When Gd₅Si₃ (No. 193) is calculated with optB86b-vdW, the a-axis lattice constant is 8.528 Å and the length of lattice vector c is 6.344 Å. Experimentally, it has a = 8.507 Å (Mn5Si3 type).